Formula, Symmetry, System, Method, "Mean relative phonon linewidth at 300 K (BTE, machine-learning potential) [%]", Relative weight of the Wigner coherence term in κ_lat at 300 K (BTE with an ML interatomic potential) [%], "τ_4ph⁻¹/τ_tot⁻¹ for heat-carrying phonons at T = 300 K (machine-learned potential, Boltzmann equation) [%]", "MFP below which phonons contribute 50% of κ_lat at 300 K (ML potential, BTE) [nm]"
Bi10Te3, R-3m, temperature: 300, "Boltzmann equation in PET-MAD, on a structure that the potential relaxed and DFT didn't", 2.14, 10.60, 28.5, 12.5
In5SnSb3Te, P1, "temperature: 300, grain: 20", "Boltzmann equation in PET-MAD, on a structure that the potential relaxed and DFT didn't", 1.19, 1.53, 12.2, 166.4
NaGd2Se3, Immm, temperature: 300, "Boltzmann equation in PET-OMat, on a structure that the potential relaxed and DFT didn't", 2.02, 1.29, 10.4, 63.1
alpha-MnMoO4, -, temperature: 300, "Boltzmann equation in PET-OMat, on a structure that the potential relaxed and DFT didn't", 7.89, 34.50, 19.2, 12.1